compound  system  theory  remark  s contribution to the local spin moment in the PAW sphere [electrons]  atomic p spin population (PAW sphere) [electrons]  on-site d spin population (PAW sphere) [electrons]
low-density amorphous InGaZnO4 (5.53 g/cm³)  Ga atom (neighbours O at 1.83, 1.84, 1.86 and 1.90 Å; nearest metal Zn at 3.02 Å; 4.4 Å from the defect) at an O vacancy (charge +1; the missing O was bonded to 2 Ga and 2 Zn; nearest metals Zn at 1.8 Å, Ga at 2.1 Å, Ga at 2.4 Å, Zn at 2.6 Å and Ga at 3.1 Å)  DFT (r2SCAN)  a learned potential made the glass; this form is never the stable one in HSE06  0.002  0.003  0.002